Computed values

At the r2SCAN+rVV10 level, the neutral point defect V_Cu in Cu2HgSnTe3S in #8 (under copper-rich conditions) shows an unrelaxed defect formation energy of 0.55 eV and a change in net magnetisation of 0.0 μB.
At the r2SCAN with HSE06 band edges level, the point defect V_Mg in ordered Mg0.5Hg0.5O in #166 (remark: further charges may be stable) shows an unpaired electron number in the q = 0 state of 2, an unpaired electron number in the q = -1 state of 1 and an unpaired electron number in the q = -2 state of 0.00.
According to r2SCAN with HSE06 band edges, the point defect Vac_H in BaZn3V2O8(OH)2 in #166 (remark: further charges may be stable; By its imaginary polar vibration the perfect crystal would distort at 0 K, and these numbers are for the undistorted form) has a charge-state transition level (0/-1) referenced to the VBM of 1.18 eV and a charge-state transition level (0/-1) under the CBM of 3.47 eV.
At the r2SCAN with HSE06 band edges level, F on O's site in TlVO(SO4)2 in P212121 (site 4a at 0.21 0.23 0.62) (remark: further charges may be stable) shows a charge-state transition level (+1/0) referenced to the VBM of 1.65 eV and a charge-state transition level (+1/0) under the CBM of 1.07 eV.
At the r2SCAN with HSE06 band edges level, the point defect H_i in calcite-type indium orthoborate shows a charge-state transition level (+1/-1) referenced to the VBM of 4.01 eV and a charge-state transition level (+1/-1) under the CBM of 0.69 eV.
According to r2SCAN+rVV10, C2H6CsF2Ga in #15 has a d_interlayer (bulk) of 8.83 Å and a shortest interlayer contact of 2.45 Å.
According to r2SCAN with HSE06 band edges, the point defect V_Cu in Cu4Zr7S16 in #160 (Wyckoff position 3a at (0, 0, 0.12), chemical potentials most favourable to the defect) (remark: further charges may be stable) has a defect formation energy at the valence band maximum (q = 0) of 1.08 eV and a defect formation energy at the valence band maximum (q = -1) of 1.10 eV.
According to r2SCAN+U, the (110) surface of Sr2MnGe2O7 in P-421m (ending in half a plane of Mn over 2 O) has a filled surface-state level above Ev of 0.40 eV and an isotropic surface stress f (tensile positive) of 0.8 N/m.
According to r2SCAN with HSE06 band edges, the point defect Zn_i in ordered Cd0.2Zn0.8Se in #160 (under the most favorable growth conditions for the defect) (remark: further charges may be stable) has a defect formation energy at the valence band maximum (q = +2) of -0.79 eV and a defect formation energy at the valence band maximum (q = 0) of 2.81 eV.
At the r²SCAN level, Co5Ga (001) in #12 (outermost layer 3 Co, subsurface Co2Ga) shows an electron work function of 5.13 eV.
According to r2SCAN+rVV10 with HSE06 band edges, Cd on Hg's site in HgCdTe2 in P3m1 (in the growth that favours it most) has a formation energy with the Fermi level at midgap of 0.00 eV.
According to r²SCAN, NpSi (021) in #63 (outermost layer Np, subsurface Si) has an E_surf of 1.06 J/m^2.
At the r²SCAN level, BaAu3Ge (001) in #129 (outermost layer Ge, subsurface 4 Au) shows an electron work function of 4.79 eV.
According to HSE06, the V_Ga–S_P pair in gallium(III) phosphide (remark: another spin is within 0.1 eV) has a total magnetic moment in charge state 0 of 2 μB.
At the HSE06 level, Ca2HfS4 (010) in #65 (outermost layer HfS2, subsurface S, from the bulk band edges) shows an electron affinity (EA) of 4.40 eV.
According to HSE06, CaZn3(CO3)4 (11-23) in #155 (outermost layer O, subsurface 2 O, O and Ca, from the bulk band edges) has an ionization potential of 7.68 eV.